I₂Pr₂Ru (#164)
functional: r2SCAN+rVV10
calculated density: 6.24 g/cm^3
formation energy ΔE_cp relative to the most competing phases: 225 meV per atom
D(E_F): 0.10 per eV per atom

Ti2Fe2CoAl (P3m1)
functional: DFT-r2SCAN
calculated density: 6.65 g/cm^3
formation energy ΔE_cp relative to the most competing phases: 16 meV per atom
cohesive energy E_c: 4.88 eV per atom